DFT results

According to MACE-MPA-0 (machine-learned potential), TiNi2 in #63 has a formation energy of -0.4 eV atom⁻¹.
At the mBEEF level, NaLiTiF6 in #149 shows a formation energy of -3.5 eV atom⁻¹.
At the DFT-r2SCAN level, Y2CoGa3 in #8 shows a formation energy of -0.6 eV atom⁻¹.
According to DFT (LDA), ZnCdGeSe4 in #82 has a formation energy of -0.4 eV atom⁻¹.
According to HSE06+D3(BJ), CaTl2O2 in #166 has a formation energy of -1.6 eV atom⁻¹.
At the DFT-PBEsol level, Y2Pt3NiAl2 in P3m1 shows a formation energy of -1.0 eV atom⁻¹.
According to DFT-r2SCAN, Mg5S4Se in #160 has a formation energy of -1.6 eV atom⁻¹.
According to DFT-PBEsol, Mg3Zn2Se5 in C2/m has a formation energy of -0.9 eV atom⁻¹.